Compound  Space group  System  Method  Remark  Result
Hf3Pd5  P4/mmm  (110) surface, 12.0 Å film  DFT-PBEsol  -  surface energy per unit area 1.72 J m⁻²
tetragonal Sr3Mg4Y  P4/mmm  Sr_{Y}⁰, 32-atom cell  DFT-HSE06  -  density of states N(E) averaged over approximately EF ± 0.4 eV 0.703 states/eV per atom
Hg2NiTeO6  R-3  -  N12-SX  not the ground state  computed maximum gap around the Fermi energy 1.803 eV; computed E_LUMO − E_HOMO 1.803 eV; largest atomic spin magnetic moment 1.739 Bohr magnetons
tetragonal VW4O12  I4/mmm  v_{W}⁰, 34-atom cell, from the pure elements  DFT-r2SCAN  -  formation energy E_f 2.45 eV